DFT results

Calculations on Ca2PtSi (R3m) with HSEsol yield a density of states within about 0.4 eV of the Fermi energy of 0.514 states/eV per atom. With r2SCAN, we obtain for Bi_W in MoPt2-type Pt2W (1 out of 9) a density of states within about 0.4 eV of the Fermi energy of 0.508 states/eV per atom. With HSE06, we obtain for Ag_In (site 1 of 4) in tetragonal In9Y2Ca (P4/mmm, No. 123) (1 out of 18) a density of states within about 0.4 eV of the Fermi energy of 0.364 states/eV per atom. With PBEsol, we obtain for neutral Vac_Co (site 1 of 2) in hexagonal PtCo6Ir (P-6m2, No. 187) (cell size N_atoms = 24) a density of states within about 0.4 eV of the Fermi energy of 1.181 states/eV per atom, a spin polarization near the Fermi level of -21.19 %, a net spin magnetic moment per cell of 30.82 Bohr magnetons and a max. atomic spin moment m_s of 1.771 Bohr magnetons. Calculations on Nb substituting for Re in Li2ReO3 (R-3c) (1 in 8) with PBEsol (remark: doubtful) yield a density of states within about 0.4 eV of the Fermi energy of 0.241 states/eV per atom, a spin polarization near the Fermi level of -18.24 %, a net spin magnetic moment per cell of 2.026 Bohr magnetons and a max. atomic spin moment m_s of 1.099 Bohr magnetons. With r2SCAN, we obtain for neutral Se_In in a sheet of InSb2Se (cell size N_atoms = 36) a density of states within about 0.4 eV of the Fermi energy of 0.368 states/eV per atom. With PBEsol, we obtain for tetragonal GaIn5Mg4 (P4/mmm, No. 123) a density of states within about 0.4 eV of the Fermi energy of 0.386 states/eV per atom. Calculations on neutral Al_Zr in rhombohedral Al3VZr2 (R-3m, No. 166) (cell size N_atoms = 24) with HSEsol yield a density of states within about 0.4 eV of the Fermi energy of 0.532 states/eV per atom. Calculations on tetragonal AlYLa14 (P4/mmm, No. 123) with r2SCAN+rVV10 yield a density of states within about 0.4 eV of the Fermi energy of 1.430 states/eV per atom. With MS0, we obtain for Au substituting for Co (next to 6 Al and 6 Co) in TiCo2Al2 (R3m) (1 in 14) a density of states within about 0.4 eV of the Fermi energy of 0.637 states/eV per atom, a spin polarization near the Fermi level of -5.72 %, a net spin magnetic moment per cell of 18.4 Bohr magnetons and a max. atomic spin moment m_s of 1.533 Bohr magnetons. With r2SCAN, we obtain for Sr_Y in tetragonal YB2C2 (I4/mcm, No. 140) (1 out of 8) a density of states within about 0.4 eV of the Fermi energy of 0.158 states/eV per atom. Calculations on neutral Pd_Rh in orthorhombic PdRh2Y5 (Fmmm, No. 69) (cell size N_atoms = 32) with r2SCAN yield a density of states within about 0.4 eV of the Fermi energy of 0.814 states/eV per atom.